DFT results

Task: estimate the r2SCAN result for Lu_Ti in ilmenite nickel titanium oxide (R-3) (on 1 of 8 sublattice sites) (remark: not the ground state).
Answer: net magnetic moment of the simulation cell (spin only) 15 μB and max. atomic spin moment ms 1.646 μB

Task: estimate the r²SCAN+rVV10 result for neutral V_In (site 5 of 5) in Ga3In5Te4Se4 (Cm) (calculated in a cell of 48 atoms) (remark: doubtful: the moment doesn't fit the electron count, so bands are partly filled on this k-mesh).
Answer: net magnetic moment of the simulation cell (spin only) 0.749 μB and max. atomic spin moment ms 0.151 μB